Computed values

Task: estimate the r2SCAN+SOC result for Mg5Sc4 [No. 139].
Answer: electronic density of states near the Fermi level (within about 0.4 eV) 0.914 states/eV per atom

Q: What does LDA give for a neutral Zr vacancy (12-fold site) in Sc3ZrO [Cm] (30-atom cell)?
A: The electronic density of states near the Fermi level (within about 0.4 eV) is 1.125 states/eV per atom.